Simulation summary

NiPdGe2 (space group P21/m); PBE; near-Fermi-level density of states (DOS, window half-width ≈ 0.2 eV) 0.337 states/eV per atom